Simulation summary

Within B3LYP-D4/C-PCM with no outer waters, the aqueous species CoF4²⁻ (tetrahedral, quartet) is found to have an interatomic distance between bonded cobalt and fluorine atoms of 1.948 Å.

Within DD-RSH-CAM, the Al(Zr) defect in zircon (ZrSiO4) (remark: this method missed its lab check) is found to have a maximum stable charge state of 1 e and a lowest stable net charge of -1 e.

Within PBEsol ΔSCF on r²SCAN+rVV10 geometries, an N atom (in C2H7HfNO; bonded to 2 C and Hf, and to Hf of the surface) of the adsorbed product of the step (O)2Hf(NMe2)2* + H2O → (O)2Hf(NMe2)(OH)* + HNMe2 (earlier: Hf(NMe2)4 binds at O-H and loses NMe2 as HNMe2, then the grafted group loses NMe2 as HNMe2 to another O-H) on hydroxylated monoclinic HfO2(-111), with 2.3 terminal OH and 2.3 bridging OH per nm² (coverage 0.76 per nm²) (remark: not checked against measurements; the product may have lower forms) is found to have a N 1s CLS vs. the N site with one Hf and 2 C as bonded neighbours in gas-phase TDMAHf of 0.27 eV.

the reaction [WO(OH)2(H2O)3]²⁺ ⇌ [WO2(OH)(H2O)3]⁺ + H⁺ in aqueous solution was studied in PBE0-D3(BJ)/SMD//B3LYP-D4 with no outer waters and a literature proton hydration energy (remark: the same calculation in ωB97M-V/SMD missed its lab check; the method's mean absolute error on like measurements is 4.1 log units), where its ionisation constant pKa at 25 °C equals -12.1.